Computed values

At the r2SCAN+rVV10 level, a (0 1 0)-oriented surface of monoclinic Cs2UF7 [P21/c, No. 14] (remark: perhaps lowered by a distortion) shows a surface energy per unit area of 0.2 J m⁻².
At the r²SCAN level, a (1 1 1)-oriented surface of monoclinic BaBi3 [C2/m, No. 12] shows a surface energy per unit area of 0.3 J m⁻².
At the r²SCAN level, the (211) surface of CaCu3V4O12 [Im-3] shows a surface energy per unit area of 1.0 J m⁻².
At the r2SCAN+rVV10 level, a (0 1 0)-oriented surface of orthorhombic MgSnAsP [I212121, No. 24] shows a surface energy per unit area of 0.9 J m⁻².
At the r²SCAN level, a (10-11)-oriented surface of trigonal SrAs2O6 [P-31m, No. 162] shows a surface energy per unit area of 0.7 J m⁻².
According to r²SCAN, a (2 0 1)-oriented surface of tetragonal Zr3Ge [P42/n, No. 86] has a surface energy per unit area of 1.9 J m⁻².
At the r²SCAN level, a (1 0 0)-oriented surface of monoclinic Nb2NiP [P21/m, No. 11] (ISPIN = 1) shows a surface energy per unit area of 2.3 J m⁻².
According to r²SCAN, a (10-12)-oriented surface of hexagonal SrPdAs [P63/mmc, No. 194] has a surface energy per unit area of 0.8 J m⁻².
According to r²SCAN, the (310) surface of La4B2N5 [C2/m] has a surface energy per unit area of 1.0 J m⁻².
According to r²SCAN, a (1 1 0)-oriented surface of orthorhombic Zr2Zn3Ga [Fmmm, No. 69] has a surface energy per unit area of 1.7 J m⁻².
At the r²SCAN level, a (2 1 1)-oriented surface of cubic Cd3Zn12CoSe16 [I-43m, No. 217] shows a surface energy per unit area of 0.6 J m⁻².
According to r²SCAN, a (0 1 0)-oriented surface of orthorhombic Mo3NiB3 [Cmcm, No. 63] (ISPIN = 1) has a surface energy per unit area of 3.4 J m⁻².
According to r²SCAN, a (1 1 0)-oriented surface of orthorhombic Rb3Au7 [Cmmm, No. 65] has a surface energy per unit area of 0.4 J m⁻².
According to r²SCAN, the (10-13) surface of HfTiAl [P-3m1] (remark: perhaps lowered by a distortion) has a surface energy per unit area of 2.0 J m⁻².
According to r²SCAN, a (1 1 2)-oriented surface of orthorhombic K2TiO3 [Cmcm, No. 63] has a surface energy per unit area of 0.6 J m⁻².
At the r²SCAN level, a (0 1 1)-oriented surface of orthorhombic Ca2Ga3 [Immm, No. 71] shows a surface energy per unit area of 0.7 J m⁻².
According to r²SCAN, a (10-13)-oriented surface of trigonal MnCo3Ge2 [P-3m1, No. 164] has a surface energy per unit area of 1.6 J m⁻².
According to r2SCAN+rVV10, the (100) surface of BaAu2Bi4 [P42/mnm] has a surface energy per unit area of 0.5 J m⁻².
According to r²SCAN, the (0001) surface of Ba3Nb2O8 [R-3] has a surface energy per unit area of 0.6 J m⁻².
At the r2SCAN+rVV10 level, a (2 1 0)-oriented surface of tetragonal CaSnSe2 [P4/mmm, No. 123] shows a surface energy per unit area of 0.6 J m⁻².
According to r²SCAN, a (0 0 1)-oriented surface of monoclinic Ag2ZnGeTeS3 [Cm, No. 8] (remark: may be polar) has a surface energy per unit area of 0.8 J m⁻².
According to r²SCAN, a (41-50)-oriented surface of hexagonal Ta3Se4 [P63/m, No. 176] has a surface energy per unit area of 0.7 J m⁻².
At the r²SCAN level, the (11-20) surface of La7CrTi8Sb8O48 [P312] (remark: perhaps lowered by a distortion) shows a surface energy per unit area of 1.9 J m⁻².
According to r²SCAN, a (0 1 0)-oriented surface of triclinic Fe3Ga4Si [P-1, No. 2] has a surface energy per unit area of 1.1 J m⁻².